Computed values

Ni₅Cu (P6̄m2, #187), (112̄0) slab, 7.4 Å slab; DFT (PBEsol); work function: 4.57 eV
ZrW₄Mo₅ (P4/mmm, #123), (101) slab, 12.4 Å slab; r2SCAN meta-GGA; work function: 3.98 eV